Computed values

At the r²SCAN level, NiRh2Pt (space group I-4m2) shows a reflectivity at 450 nm of 72 %, a reflectivity at 550 nm of 79 %, a reflectivity at 633 nm of 79 % and a reflectivity at 650 nm of 79 %.
At the r²SCAN level, Pt3Ba2Si5 (space group Ibam, No. 72) shows a reflectivity at 450 nm of 44 %, a reflectivity at 550 nm of 46 %, a reflectivity at 633 nm of 51 % and a reflectivity at 650 nm of 51 %.
At the r²SCAN level, Al5FeY (space group P4/mmm, No. 123) shows a reflectivity at 450 nm of 51 %, a reflectivity at 550 nm of 53 %, a reflectivity at 633 nm of 54 % and a reflectivity at 650 nm of 55 %.
At the r²SCAN level, Co4Ba3Ge4 (space group I-43m, No. 217) shows a reflectivity at 450 nm of 45 %, a reflectivity at 550 nm of 48 %, a reflectivity at 633 nm of 51 % and a reflectivity at 650 nm of 51 %.